formula & space group & system & theory & remark & surface energy γ [J m⁻²] & experiment \\
\hline
N₂VW (112̄0) surface & P6̄m2, hexagonal & 4.2 Å film & PET-MAD-S 1.6 (machine-learned potential) & - & 3.0 & - \\
RhPt & R-3m & (11-20) surface, 5.5 Å film & GGA-PBE & - & 2.2 & - \\
rutile WO2 & P42/mnm & (001) surface, 5.4 Å film & GGA-PBE & - & 1.2 & - \\
WMoC & P3m1 & (11-20) surface, 6.1 Å film & PET-MAD-S 1.6 (machine-learned potential) & - & 3.3 & - \\
B₄Fe₂Mo (001) surface & Immm, orthorhombic & 6.3 Å film & GGA-PBEsol & - & 2.8 & - \\
O₂Ti(B) & C2/m, monoclinic & (001) slab, 12.7 Å film & DFT-LDA & - & 0.8 & TiO2 (rutile, P42/mnm): mean surface energy 2.2 J/m² (surface enthalpy) \\
Ge₂PtZr (100) surface & Pmn2₁, orthorhombic & 8.1 Å film & DFT-LDA & doubtful: it includes the strain energy of another functional's geometry & 1.6 & - \\
In5P2AsSb2 & R3m & (11-20) surface, 4.4 Å film & GGA-PBEsol & - & 0.4 & - \\
Ga₂NP (112̄0) surface & R3m, rhombohedral & 5.3 Å film & PET-MAD-S 1.6 (machine-learned potential) & - & 0.8 & - \\
As₂Ga₃Sb (010) surface & Imm2, orthorhombic & 6.3 Å film & GGA-PBE & - & 0.6 & - \\
ordered Sc₀.₆In₀.₄N (100) surface & C2/m, monoclinic & 9.2 Å film & r²SCAN & - & 2.6 & - \\
rutile-type O₂Ru (100) surface & - & 4.5 Å film & GGA-PBE & doubtful: it includes the strain energy of another functional's geometry & 1.4 & - \\
AlAs₄Ga₄P (100) surface & I4̄m2, tetragonal & 8.0 Å film & MACE-MPA-0 (machine-learned potential) & - & 0.6 & - \\
O₅Ta₂ (010) surface & Cmmm, orthorhombic & 12.9 Å film & DFT-LDA & - & 0.9 & - \\
Ni2Ag3 & C2/m & (100) surface, 7.6 Å film & GGA-PBEsol & - & 1.5 & - \\
CoTe & P63/mmc & (11-20) surface, 3.9 Å film & GGA-PBE & - & 0.2 & - \\
BrCsI₅RbSi (010) surface & Imm2, orthorhombic & 11.9 Å film & GGA-PBEsol & - & 0.1 & - \\
GaInS₃ (001) surface & C2/m, monoclinic & 14.0 Å film & DFT-LDA & doubtful: it includes the strain energy of another functional's geometry & 0.9 & - \\
ordered NbAs₀.₅P₀.₅ (010) surface & Imm2, orthorhombic & 5.1 Å film & GGA-PBEsol & - & 2.8 & - \\
WRuO4 & Cmmm & (100) surface, 6.8 Å film & r²SCAN & - & 1.4 & - \\
ordered Mg₀.₅Zn₀.₅O (010) surface & Cmmm, orthorhombic & 15.4 Å film & rSCAN & doubtful: it includes the strain energy of another functional's geometry & 3.6 & - \\
MoNi (110) surface & P4/mmm, tetragonal & 9.2 Å film & SevenNet-l3i5 (machine-learned potential) & - & 2.2 & - \\
rock-salt MnO & Fm-3m & (001) surface, 17.4 Å film & rigid-ion Morse (force field) & not the ground state & 1.0 & - \\
Bi₄Ni₃ (001) surface & C2/m, monoclinic & 16.3 Å film & r2SCAN+rVV10 & doubtful: it includes the strain energy of another functional's geometry & 0.3 & - \\